Computed values

| Compound | Space group | System | Method | Result |
|---|---|---|---|---|
| Pt₂SSe₃ | - | neutral point defect V_S (site 1 of 2) in a sheet, 36-atom simulation cell, with respect to the elemental phases | DFT (PBEsol) | E_form 2.08 eV |
| ZrIn₂Ga | I4/mmm | - | HSE06 hybrid DFT | DOS near E_F (about ±0.2 eV) 0.242 states/eV per atom; average Fermi velocity 9.014 10⁵ m/s |